{"compound": "NbTi", "space_group": "I4/mmm, No. 139", "system": "(110) facet, 4.9 Å thick", "method": "PET-OMAD-S (machine-learned potential)", "surface energy [J/m²]": 1.96}
{"compound": "KRbS4Sb2", "space_group": "C2, No. 5", "system": "(100) facet, 15.2 Å thick", "method": "AM05", "E_vac − E_VBM [eV]": 4.23}
{"compound": "CoNi5", "space_group": "P-6m2", "method": "DFT-PBEsol", "polycrystalline transverse sound velocity [km/s]": 3.203, "Debye temperature from elastic constants [K]": 489.1}
{"compound": "Al6AuPd5", "space_group": "P2/m, No. 10", "system": "(001) facet, 13.0 Å thick", "method": "HSEsol", "density of states N(E) averaged over approximately EF ± 0.2 eV [states/eV per atom]": 0.261}